We ran PBEsol on a Re cluster with 5 atoms on θ-TaN(0001), the next N sites being fully occupied by NH (remark: an idealized termination; the same calculation in r2SCAN+rVV10 missed its lab check; reactions weren't searched for, so a lower one may exist) and found that its energy of the configuration with broken surface bonds relative to the lowest-energy intact one is -4.44 eV.

When the band of the O-H stretch of weakly hydrogen-bonded OH bonded to Si (the higher in wavenumber of 2 such; 2 modes per cell) at the reacting site before the step O-H* + SiMe3(NEt2) → O-SiMe2(NEt2)* + CH4 on α-cristobalite SiO2(101) surface with 4.9 single silanol groups per nm² (in-plane cell area of 1.6 nm²) is calculated with PBEsol (remark: not checked against measurements), the integrated IR absorption intensity per cell, polarised along the surface normal is 2.9 km/mol.

We ran harmonic transition-state theory on optB88-vdW//rev-vdW-DF2 on the reaction Rh(EtCp)(cod)* + O* → Rh(cod)* + cyclo[C(CH2CH3)(O)CHCHCHCH]* on Rh(111) precovered with 7.6 O per nm² (1.57 nm² cell, cod: 1,5-cyclooctadiene) (remark: the same calculation in rev-vdW-DF2 missed its lab check on clean surfaces' barriers; includes a transfer of charge that depends on the cell, and is probably overstated; the layer has a lower arrangement that the search missed; the barrier may be too high, as the path starts above the reactants' lowest state; the layer rearranges into a higher form than its reference, and a lower one may exist; the search may have missed a lower arrangement of the layer; the barrier may be too low, as DFT didn't follow the whole path; a lower path may have been missed; DFT didn't follow the whole path; may be too fast, as any rise to the separated fragments isn't counted) and found that its base-10 logarithm of the per-site forward rate constant in s⁻¹ at 200 °C and unit coverages is -10.4, its base-10 logarithm of the per-site forward rate constant in s⁻¹ at 300 °C and unit coverages is -6.3 and its base-10 logarithm of the per-site forward rate constant in s⁻¹ at 400 °C and unit coverages is -3.5.

When an O atom (bonded to 3 In; 3.82 Å from the defect) at an O vacancy with one H 4.0 Å away (charge -1; as H on metal; the missing O was bonded to 2 In and 2 Zn; the metals nearest to the vacant site are In at 1.3 Å, In at 1.7 Å, In at 2.8 Å, Zn at 3.8 Å and Ga at 3.8 Å) in amorphous In-Ga-Zn oxide (In:Ga:Zn = 3:1:2) is calculated with r2SCAN (remark: such values missed their lab check; a learned potential made the glass; metals trap two of the electrons, and in HSE06 such forms are almost never as stable as charge +1), the nuclear quadrupole coupling constant C_Q of ¹⁷O is 4.75 MHz and the asymmetry parameter of the nuclear quadrupole interaction is 0.33.

When the reaction MoCp2Cl2* + B* → MoCp2Cl* + BCl* on Mo(110) precovered with 24.0 B per nm² (in-plane cell area 1.75 nm²) is calculated with rev-vdW-DF2 (remark: this method missed its lab check on clean surfaces' barriers; the search may have missed a lower arrangement of the layer; the path may rise further; only an estimate, as no saddle converged), the activation energy E_a (reference: reactants adsorbed separately) is 1.14 eV.

We ran r2SCAN on a Ga atom (bonded to 4 O at 1.80 to 1.88 Å) in amorphous In-Ga-Zn-O (In:Ga:Zn = 1:1:2) (pristine, quenched model 8) (remark: such values missed their lab check; a learned potential made the glass) and found that its ⁷¹Ga QCC (C_Q) is -11.9 MHz and its asymmetry parameter of the nuclear quadrupole interaction is 0.89.

We ran r2SCAN on an O atom (bonded to 4 Zn at 1.95 to 2.06 Å) (the lower in coupling of 2 such) in amorphous Ga-Zn oxide (Ga:Zn = 1:5) (defect-free, quenched sample 6) (remark: such values missed their lab check; a learned potential made the glass) and found that its nuclear quadrupole coupling constant C_Q of ¹⁷O is -1.68 MHz and its asymmetry parameter of the nuclear quadrupole interaction is 0.27.

When a shorted capacitor of tetragonal (P4mm) PbTiO3 (001) between Ni-ended NiAl(001) electrodes (16 cation planes thick, ending in TiO2 below and PbO above, CsCl-type NiAl strained to fit the film, abrupt single-domain model, polarized toward the top interface, at the interface that the polarization points away from) is calculated with r2SCAN+rVV10 (remark: not checked against measurements), the distance between the film's outermost cation plane and the first electrode plane is 2.20 Å, the buckling of the first electrode layer is 0.00 Å, the area-normalized Bader charge of the adjacent half-electrode is 2.67 e/nm², the average Bader charge per O atom in the film's outermost O layer is -1.18 e and the maximum height of the film's O atoms above its outermost cation plane is 0.33 Å.

We ran r2SCAN on interstitial Ni at the Si core of the basal 90° Shockley partial in SiC (P63mc) (4H polytype, Burgers vector 1/3⟨1-100⟩, line along ⟨11-20⟩, glide plane (0001), core structure: glide set, with the single-period reconstruction, one defect per 12.3 Å of line) (remark: this method missed its lab check in Si; the clean core has a lower form, which was corrected for) and found that its defect–dislocation binding energy for q = 0, positive for attraction is 1.73 eV and its defect–dislocation binding energy for q = +1, positive for attraction is 2.38 eV.

We ran r2SCAN on wurtzite ZnO doped with 25% Be on the cation sites (uniform switching path through layered-hexagonal, (0001) film, ε_biax = -3%, one quasirandom Zn36Be12O48 cell) (remark: not checked against measurements) and found that its barrier height for polarization switching is 286.4 meV per formula unit, its end-point energy difference of the switching path (final minus initial) at fixed dopant arrangement is -2.3 meV per formula unit and its spontaneous polarization P_s (half the switched charge along c) is 103.4 μC cm⁻².

We ran rev-vdW-DF2//r2SCAN+rVV10 on the reaction TiCl4 → TiCl3* + Cl* (dissociative adsorption) on clean m-ZrO2(-111) (in-plane supercell area of 1.33 nm²) (remark: r2SCAN+rVV10 missed its lab check on barriers) and found that its barrier height ΔE‡ referenced to the adsorbed reactant state is 0.35 eV, its energy of the activated complex with the isolated reactants taken as zero is -2.28 eV and its ΔE‡_rev is 0.29 eV.

When an F atom (in F5W; bonded to W; F-W 1.90 Å) of the adsorbed product of the step WF6 → WF5* + F* on pristine Al(111) (areal coverage of 0.91 per square nanometer) is calculated with r2SCAN on r2SCAN+rVV10 geometries (remark: the product may have lower forms), the ground-state q_Bader(F) is -0.61 e, the QTAIM charge of F in the presence of the core hole, including the hole's charge is 0.02 e and the gain in QTAIM electron population of the adsorbate due to the core hole (exaggerates the charge transfer) is 0.84.

We ran TASK on r2SCAN+rVV10 geometries on a wurtzite Al0.67Sc0.33N(0001) capacitor with short-circuited Mo(110) electrodes (8 cation planes thick, ordered alloy with zigzag chains of the rarer cation, bcc Mo strained to fit the film, abrupt single-domain model, with Pt in place of the metal of the electrode's first plane at its top interface) (remark: not checked against measurements; an electrode reconstructed) and found that its Δ[(φ_n,top + φ_n,bottom)/2] between polarization states (up − down) is -0.37 eV.

We ran RPBE//rev-vdW-DF2 on dissociation of adsorbed CH3OH into adsorbed CH3 and OH on Ir(211) with 1.6 cyclopentadienyl (Cp) per nm² already adsorbed (in-plane cell area 1.82 nm²) and found that its activation barrier relative to the adsorbed reactant is 1.57 eV, its reverse barrier height, E_b,rev, from products at infinite separation on the surface is 2.63 eV and its transition-state energy relative to the gas-phase reactant is 1.50 eV.

When an In atom (bonded to 6 O at 2.06 to 2.33 Å) (the lower in coupling of 2 such) in amorphous oxide of In and Zn in the atomic ratio 2:1 (pristine, quenched model 6) is calculated with r2SCAN (remark: such values missed their lab check, which had only other elements; a learned potential made the glass), the C_Q (e²qQ/h) of ¹¹⁵In is -237 MHz and the asymmetry parameter of the nuclear quadrupole interaction is 0.77.

When the reaction 1/4 [CuCl]4(g) + 1/2 HCOOH(g) → Cu(s) + 1/2 CO2(g) + HCl(g) is calculated with RPBE//rev-vdW-DF2 (remark: this method missed its lab check, putting depositions too far uphill), the ΔE_el for the reaction is 0.01 eV, the reaction free energy at 200 °C with each gas at 1 bar is -0.45 eV, the reaction free energy at 300 °C with each gas at 1 bar is -0.53 eV and the reaction free energy at 400 °C with each gas at 1 bar is -0.61 eV.